Computed values

ordered Mg0.5Zn0.5O in #59 (-2% (010) biaxial strain) was studied in PBEsol, where its cell volume per atom equals 9.3 A^3/atom.